* hexagonal GaN, Pt substituting for Ga, charge +2, spin 1/2, about Cs symmetry, nucleus: Ga with 4 N at 1.92 to 1.97 Å, 3.29 Å from the atom with the most spin, mean of 2 alike: HSE06 hybrid DFT ⁶⁹Ga nuclear quadrupole coupling eQV_zz/h 20.0 MHz, electric field gradient asymmetry parameter 0.27, site spin magnetisation (Voronoi-cell integration) 0.009 electrons, site-projected net spin of p character (PAW sphere) 0.003 electrons, N$_{d}$↑ − N$_{d}$↓ in the atom's PAW sphere 0.007 electrons